Q: What does r2SCAN give for the (10-1) face of intermetallic Ti3Nb2Mo in P2_1/m, No. 11?
A: The workfunction is 4.52 eV.